Calculated properties

According to PBEsol, a neutral Zn vacancy in InScZnO4 (space group R3m) (28-atom cell) (remark: doubtful) has a net spin magnetisation per cell of 2 μ_B.

At the rVV10 level, a neutral missing sulfur atom (V<sub>S</sub>) in Mo<sub>2</sub>STe<sub>3</sub> (space group No. 156) (24-atom simulation cell) (remark: doubtful) shows a net spin magnetisation per cell of 0.125 μ_B and a highest spin moment of any atom of 0.036 μ_B.

At the MS2 level, a substitutional lithium atom (Li<sub>Fe</sub>) in α-Fe (Li doping level: 12.5%) shows a net spin magnetisation per cell of 15.28 μ_B and a highest spin moment of any atom of 2.381 μ_B.

According to PBEsol, a substitutional tellurium impurity at the chlorine site (Te<sub>Cl</sub>) (9-fold site) in BaSrF<sub>2</sub>ClI (space group No. 6) (Te doping level: 25%) has a net spin magnetisation per cell of 1 μ_B and a highest spin moment of any atom of 0.520 μ_B.

At the HSE03 level, a substitutional chlorine impurity at the sulfur site (Cl<sub>S</sub>) (4-fold site) in In<sub>2</sub>V<sub>2</sub>O<sub>3</sub>S<sub>3</sub> (space group No. 5) (Cl doping level: 16.7%) shows a net spin magnetisation per cell of 8.459 μ_B and a highest spin moment of any atom of 1.577 μ_B.

At the HSE06 level, a neutral Te vacancy (site 1 of 3) in VMoSTe3 (space group P3m1) (24-atom cell) shows a net spin magnetisation per cell of 1.778 μ_B and a highest spin moment of any atom of 1.974 μ_B.

According to LDA, a substitutional phosphorus impurity at the sulfur site (P<sub>S</sub>) (site 2 of 2) in Sn<sub>5</sub>S<sub>4</sub>Se<sub>6</sub> (space group No. 164) (P doping level: 8.33%) (remark: doubtful) has a net spin magnetisation per cell of 0.000 μ_B and a highest spin moment of any atom of 0.000 μ_B.

At the HSE06 level, a substitutional germanium impurity at the phosphorus site (Ge<sub>P</sub>) (next to 3 Al and 1 Ga) in Ga<sub>2</sub>AlP<sub>2</sub>As (space group No. 156) (substituted fraction x = 1/8) (remark: doubtful) shows a net spin magnetisation per cell of 0.000 μ_B and a highest spin moment of any atom of 0.000 μ_B.

At the PBE level, a neutral missing cesium atom (V<sub>Cs</sub>) (site 2 of 2) in Cs<sub>4</sub>IrPtF<sub>12</sub> (space group No. 164) (36-atom simulation cell) shows a net spin magnetisation per cell of 3 μ_B and a highest spin moment of any atom of 0.701 μ_B.

At the r2SCAN level, a neutral missing oxygen atom (V<sub>O</sub>) in MnAl<sub>2</sub>O<sub>4</sub> spinel (56-atom simulation cell) shows a net spin magnetisation per cell of 0.000 μ_B and a highest spin moment of any atom of 4.004 μ_B.

According to PBE, a neutral Ga interstitial in In2GaN3 (space group P3m1) (36-atom cell) (remark: doubtful: the moment doesn't fit the electron count, so bands are partly filled on this k-mesh) has a net spin magnetisation per cell of 0.752 μ_B and a highest spin moment of any atom of 0.094 μ_B.

According to PBEsol, the neutral sulfur self-interstitial (S<sub>i</sub>) in MnS (space group No. 166) (28-atom simulation cell) has a net spin magnetisation per cell of 0.001 μ_B and a highest spin moment of any atom of 3.960 μ_B.

At the PBEsol level, a neutral Ga vacancy in GaAs (space group P3m1) (36-atom cell) (remark: doubtful) shows a net spin magnetisation per cell of 0.209 μ_B and a highest spin moment of any atom of 0.026 μ_B.

According to PBEsol, a substitutional antimony impurity at the zirconium site (Sb<sub>Zr</sub>) in Ruddlesden-Popper Ba<sub>2</sub>ZrO<sub>4</sub> (substituted fraction x = 1/5) has a net spin magnetisation per cell of 1 μ_B and a highest spin moment of any atom of 0.254 μ_B.

According to r2SCAN+D4, a neutral missing bismuth atom (V<sub>Bi</sub>) in BiSeI (space group No. 62) (24-atom simulation cell) has a net spin magnetisation per cell of 1 μ_B and a highest spin moment of any atom of 0.289 μ_B.

According to r2SCAN+D3(BJ), N substituting for O (site 4 of 5) in La2Si2O7 (space group P21/m) (1 in 28) has a net spin magnetisation per cell of 1 μ_B and a highest spin moment of any atom of 0.533 μ_B.

According to LDA, a substitutional nitrogen impurity at the oxygen site (N<sub>O</sub>) (4-fold site) in SnSiO<sub>4</sub> (space group No. 65) (N doping level: 25%) has a net spin magnetisation per cell of 0.999 μ_B and a highest spin moment of any atom of 0.308 μ_B.

According to PBEsol, a substitutional lead impurity at the aluminum site (Pb<sub>Al</sub>) in In<sub>3</sub>AlO<sub>6</sub> (space group No. 146) (substituted fraction x = 1/4) (remark: doubtful) has a net spin magnetisation per cell of 0.481 μ_B and a highest spin moment of any atom of 0.055 μ_B.

At the LAK level, a neutral Na-on-Y antisite in NaYS2 (space group R-3m) (28-atom cell) (remark: doubtful: the moment doesn't fit the electron count, so bands are partly filled on this k-mesh) shows a net spin magnetisation per cell of 1.63 μ_B and a highest spin moment of any atom of 0.121 μ_B.

According to LDA, a substitutional lead impurity at the aluminum site (Pb<sub>Al</sub>) (site 1 of 2) in YTiAl<sub>2</sub>O<sub>6</sub> (space group No. 146) (Pb doping level: 25%) (remark: doubtful: the moment doesn't fit the electron count, so bands are partly filled on this k-mesh) has a net spin magnetisation per cell of 0.849 μ_B and a highest spin moment of any atom of 0.076 μ_B.

At the PBE level, a substitutional tin impurity at the aluminum site (Sn<sub>Al</sub>) (site 2 of 3) in GaAl<sub>3</sub>O<sub>6</sub> (space group No. 146) (Sn doping level: 16.7%) (remark: doubtful) shows a net spin magnetisation per cell of 0.439 μ_B and a highest spin moment of any atom of 0.159 μ_B.

At the r2SCAN+D3(BJ)-ATM level, a substitutional nitrogen impurity at the sulfur site (N<sub>S</sub>) in In<sub>3</sub>GaSe<sub>3</sub>S (space group No. 156) (-3% biaxial strain in the (0001) plane (indexed on the ordered cell), 1 in 4) shows a net spin magnetisation per cell of 0.994 μ_B and a highest spin moment of any atom of 0.409 μ_B.

According to PBE, a neutral Zn vacancy (site 1 of 2) in AgZn2InSe4 (space group P1) (32-atom cell) (remark: doubtful) has a net spin magnetisation per cell of 0.388 μ_B and a highest spin moment of any atom of 0.048 μ_B.

According to PBE, a substitutional iron impurity at the silicon site (Fe<sub>Si</sub>) (site 2 of 2) in HfZrSi<sub>2</sub>O<sub>8</sub> (space group No. 119) (Fe doping level: 25%) (remark: doubtful) has a net spin magnetisation per cell of 4 μ_B and a highest spin moment of any atom of 3.037 μ_B.